Simulation summary

Ag5CuInSn (Pm), 2/2 SL by PBE => formation energy per atom 0.00 eV per atom
PtSSe, atomically thin sheet by PET-OMat-S (machine-learned potential) (remark: doubtful: it includes the strain energy of another functional's geometry) => formation energy per atom -0.37 eV per atom
BaCdBiF (P4/nmm) by PBEsol (remark: doubtful: it includes the strain energy of another functional's geometry) => formation energy per atom -1.72 eV per atom
NaAgCl2 (P4/nmm), 2 + 2 superlattice by PBE (remark: doubtful: it includes the strain energy of another functional's geometry) => formation energy per atom -1.33 eV per atom
Ga2PSb (Cm) by PET-OMAD-S (machine-learned potential) => formation energy per atom -0.20 eV per atom